Crystal & Space group & Case & Functional & Softest optical mode frequency at q = 0 (negative if unstable) [1/cm] \\
\hline
monoclinic ordered W0.5Mo0.5SSe & Pm, monoclinic & -4.5% biaxial strain in the (001) plane, other dimensions held & PBE+D3(BJ) & 138.5 \\
trigonal ordered AlAs0.5Sb0.5 & P3m1, trigonal & - & r²SCAN & 61.54 \\
tetragonal ZrSiS & P4/nmm, tetragonal & +1.6% uniaxial strain along [100] & PET-MAD-S 1.6 (machine-learned potential) & 130.3 \\
Al5GaN4As2 & P31m & - & PBEsol & 120.2 \\